Calculated properties

Task: estimate the r2SCAN+U result for Rb2U3WO12 (space group C2/m).
Answer: density-of-states mass of conduction electrons 36 m_e, CB effective density of states at 300 K 5.4e+21 cm⁻³, gap to the next-higher conduction band in the same spin channel 0.00 eV, mh* (DOS) 35 m_e, valence band effective density of states Nv at 300 K 5.2e+21 cm⁻³ and separation of the two highest valence bands in the VBM spin channel 0.00 eV